Computed values

Q: What does DFT (r2SCAN) give for a (100)-oriented film of Ga<sub>3</sub>Ta<sub>5</sub> (ca. 10 Å thick)?
A: The E<sub>vac</sub> − E<sub>F</sub> is 4.45 eV.

Q: What does DFT (LDA) give for orthorhombic Ni<sub>5</sub>Ti(0 1 0) (Cmmm, no. 65) (15.8 Å thick film) (remark: doubtful: it includes the strain energy of another functional's geometry)?
A: The surface formation energy is 2.99 J/m².

Q: What does HISS give for an As dopant on a Si site (As<sub>Si</sub>) (9-fold site) in orthorhombic Pt<sub>2</sub>Si<sub>3</sub>Y<sub>3</sub> (Cmcm, no. 63) (1 of 18 replaced)?
A: The electronic density of states near the Fermi level (within about 0.4 eV) is 0.213 states/eV per atom.

Task: estimate the WC result for A15 AlV<sub>3</sub>.
Answer: electronic density of states near the Fermi level (within about 0.4 eV) 1.529 states/eV per atom

Task: estimate the hybrid DFT (HSE06) result for hexagonal GeNi<sub>2</sub> (P6<sub>3</sub>/mmc, no. 194).
Answer: electronic density of states near the Fermi level (within about 0.4 eV) 0.388 states/eV per atom

Q: What does DFT (r2SCAN) give for tetragonal IrNiSn<sub>4</sub>(1 0 1) (P4/mmm, no. 123) (10.9 Å thick film) (remark: doubtful)?
A: The E<sub>vac</sub> − E<sub>F</sub> is 4.38 eV.

Task: estimate the PET-OMAD-S (machine-learned potential) result for a neutral Ba vacancy (12-fold site) in Ba2Sr2Cu (P4/mmm) (30-atom cell, from the pure elements).
Answer: formation energy E<sub>f</sub> 0.58 eV

Q: What does DFT (LDA) give for a (111)-oriented film of V (approximately 8 Å thick, with Ta on the outermost V sites)?
A: The E<sub>vac</sub> − E<sub>F</sub> is 3.66 eV.

Task: estimate the DFT-PBEsol result for tetragonal Ba<sub>2</sub>HfO<sub>4</sub> (I4/mmm, no. 139).
Answer: V/N 16.4 Å3/atom

Task: estimate the DFT (r2SCAN) result for tetragonal Ga<sub>4</sub>InP<sub>5</sub> (I-4m2, no. 119).
Answer: reciprocal of the direction-averaged inverse hole effective mass 0.236 m₀

Task: estimate the HSE06+D3 result for a nanosheet of monoclinic S<sub>2</sub>Sb (C2/m, no. 12) (number of layers: 1).
Answer: computed energy band gap 2.14 eV

Task: estimate the DFT (r2SCAN) result for the (100) surface of MoCo2Pt (I-4m2) (3.7 Å film).
Answer: mean NN distance 2.528 angstrom, extent of the slab's atomic coordinates along the surface normal 1.855 angstrom and minimum nearest-neighbour distance 2.508 angstrom

Task: estimate the r2SCAN+SOC result for a neutral O interstitial in CaSn2Sb (P4/mmm) (32-atom cell).
Answer: electronic density of states near the Fermi level (within about 0.4 eV) 0.442 states/eV per atom

Task: estimate the MACE-MPA-0 (machine-learned potential) result for monoclinic Ge<sub>6</sub>S<sub>2</sub>Se<sub>7</sub>Sn<sub>4</sub>Te (Pm, no. 6) (remark: doubtful: it relaxed to a cell whose proportions differ from the given one's by over 8%).
Answer: formation energy referenced to the R3m phases of Sn<sub>2</sub>Ge<sub>3</sub>SSe<sub>4</sub> and Sn<sub>2</sub>Ge<sub>3</sub>STe<sub>4</sub> -7.223 meV per atom

Task: estimate the rev-vdW-DF2 result for a vanadium dopant on a Ta site in orthorhombic Si<sub>6</sub>TaTi<sub>2</sub> (C222, no. 21) (1 of 4 replaced) (remark: doubtful: it includes the strain energy of another functional's geometry).
Answer: substitutional energy 0.24 eV

Q: What does optB86b-vdW give for a neutral Al vacancy defect (Vac<sub>Al</sub>) (site 4 of 9) in trigonal Al<sub>9</sub>NiPt<sub>5</sub> (P3m1, no. 156) (45 atoms per supercell, pure elements as reference) (remark: doubtful: it includes the strain energy of another functional's geometry)?
A: The formation energy E<sub>f</sub> is 2.18 eV.